Sc4PtAu2Zn (R-3m), Ga substituting for Pt, 1 in 4 | r2SCAN | lattice constant a: 4.737 Å | lattice constant c: 23.29 Å | mean distance from the doped site to its 8 nearest neighbours: 2.916 Å | change in volume per atom: 0.397 %
NiPd2Ge4 (No. 166) | PBEsol | volume: 16.2 Å³/atom
CoFe4B2Si (No. 69) | r2SCAN | density of states within about 0.4 eV of the Fermi level: 0.743 states/eV per atom | spin polarisation near the Fermi level: -55.80 % | largest spin moment on one atom: 2.324 μB
AgP2BiS6 (No. 2), selenium-on-sulfur substitution (site 2 of 6), 1-in-24 replacement | r2SCAN | lattice constant a: 6.477 Å | lattice constant b: 7.365 Å | lattice constant c: 9.830 Å | mean distance from the doped site to its nearest neighbour: 2.213 Å | change in volume per atom: 0.781 %
PtNi6Sn (P-6m2) | PBEsol+DMFT | largest lasting moment of a d shell in the paramagnet: 0.238 μB | largest instantaneous moment of a d shell: 1.021 μB
CdAg4Ge2S7 (No. 9), silicon-on-sulfur substitution (site 7 of 7), 1-in-14 replacement | HSE06 | mean distance from the doped site to its 4 nearest neighbours: 2.430 Å | change in volume per atom: -0.061 %
NiVGe (No. 11), (010) surface plane, 8.1 Å thin film | LDA (remark: doubtful: it includes the strain energy of another functional's geometry) | surface energy: 2.43 J/m2
PtIrBaS4O2 (No. 5) | LDA (remark: doubtful: it includes the strain energy of another functional's geometry) | energy of formation: -1.03 eV/atom
H2NiC2N4 (Pnnm), Bi substituting for Ni, 1 in 4 | r2SCAN | net spin moment of the cell: 5 μB | largest spin moment on one atom: 1.571 μB
SnFeLa2O6 (No. 148), (11-20) surface plane, 5.8 Å thin film | PBEsol (remark: not the ground state) | net moment: 0.40 μB/atom
V2WO6 (No. 136), (001) surface plane, 4.3 Å thin film | BEEF-vdW | work function: 3.81 eV
Ga4AgAu3Sr2 (No. 115), neutral strontium monovacancy, 30-atom simulation cell, with respect to the elemental phases | HSE06 (remark: doubtful: it includes the strain energy of another functional's geometry) | defect formation energy: 3.17 eV
D024 Pt3Ti, gallium-on-platinum substitution (site 1 of 2), 1-in-24 replacement | r2SCAN | density of states within about 0.4 eV of the Fermi level: 0.606 states/eV per atom
ordered Ga0.4Al0.6P0.8As0.2 (No. 44), (010) surface plane, 7.8 Å thin film | HSE06 | calculated band gap: 1.96 eV
Ru4VZr5 (No. 123), (110) surface plane, 9.1 Å thin film | r2SCAN (remark: doubtful) | net moment: 0.03 μB/atom
VNbSc2O8 (No. 38) | HSE06 | mean distance from Nb to its 4 nearest neighbours: 1.835 Å